Computed values

Q: What does r2SCAN+rVV10 give for vinyltrimethylsilane adsorbed on hydroxylated α-Al2O3(0001), with 15.3 bridging OH per nm² (molecularly adsorbed at 0.73 per nm²)?
A: The surface preparation energy (distortion to the adsorption geometry) is 0.01 eV, the adsorbate deformation energy is 0.03 eV, the interaction energy between the distorted adsorbate and distorted surface is -0.62 eV and the nonlocal dispersion contribution to the adsorption energy is -0.35 eV.

Q: What does r2SCAN+rVV10 give for B2H6 adsorbed on α-cristobalite SiO2(101) with 4.9 single silanols per nm² (coverage 0.61 per nm², intact)?
A: The surface preparation energy (distortion to the adsorption geometry) is 0.03 eV, the adsorbate deformation energy is 0.00 eV, the interaction energy between the distorted adsorbate and distorted surface is -0.32 eV and the nonlocal dispersion contribution to the adsorption energy is -0.15 eV.

Task: estimate the r2SCAN+rVV10 result for Mo(NtBu)2(NMe2)2 adsorbed on Mo(110), with half a layer of O in threefold hollows (2×1) (molecularly adsorbed at 0.55 per nm²).
Answer: surface preparation energy (distortion to the adsorption geometry) 0.55 eV, adsorbate deformation energy 1.80 eV, interaction energy between the distorted adsorbate and distorted surface -4.92 eV and nonlocal dispersion contribution to the adsorption energy -1.40 eV

Task: estimate the r2SCAN+rVV10 result for AlCl₃ on Cl-terminated Si(111), all top-layer Si dangling bonds capped by Cl (molecularly adsorbed at 0.87 per nm²).
Answer: surface preparation energy (distortion to the adsorption geometry) 0.00 eV, adsorbate deformation energy 0.01 eV, interaction energy between the distorted adsorbate and distorted surface -0.37 eV, nonlocal dispersion contribution to the adsorption energy -0.24 eV, zero-point vibrational energy difference upon adsorption 0.01 eV and highest harmonic vibrational frequency of the adsorbate 614 1/cm